First-principles data

Compound	Method	Si-Si distance to the leaving ligand in the reactant [Å]	Total bond order to the leaving ligand (Wiberg-Mayer analysis)	Relaxed bond stiffness (inverse compliance) of the bond being cleaved [N/m]	Bader charge of the leaving ligand in the reactant [e]	Bond snapping energy (electronic, unrelaxed fragments) [kJ mol⁻¹]
gas-phase reaction SiMe3(SiCl3) → SiMe3 + SiCl3	PBE0-D3(BJ)	2.339	0.85	168	-0.60	345